Calculations on the etch step (*Si)3Si• + BCl3(g) → (*Si)3SiCl + BCl2(g) (the dangling bond taking Cl from BCl3) on Si(111) surface with each topmost Si atom bonded to one H atom (1.15 nm² cell) with RPBE//r2SCAN+rVV10 (remark: r2SCAN+rVV10 missed its lab check on barriers; semilocal DFT tends to lower or remove radicals' barriers) yield a transition-state energy (relative to the separated reactants) of 1.20 eV and a reverse barrier (from the adsorbed products) of 0.15 eV.